Calculations on adsorbed atomic S on the (100) surface of Cu (Fm-3m) (unreconstructed, with the step along [011], on the vicinal (9 -1 1) surface with terraces 11.4 Å wide, one S per 7.6 Å of step, with S at the step, bonded to 2 Cu of the step's edge and 2 Cu of the terrace) with GGA-PBEsol (remark: not checked against measurements) yield an energy relative to the most stable terrace site of -0.02 eV.